clean (100)-oriented tungsten surface, one impact of a neutral 15 eV He atom, incident along the normal, on a line that passes 0.42 Å from W at the top and 1.76 Å from W 1.5 Å below the top, slab at 0 K by r2SCAN molecular dynamics (remark: one trajectory, not a mean) → largest depth attained by He along the inward normal from the uppermost host atom (negative above it) -0.99 angstrom, shortest distance reached between the projectile and any tungsten atom 1.12 angstrom, peak recoil kinetic energy of any single W atom in the slab 0.93 eV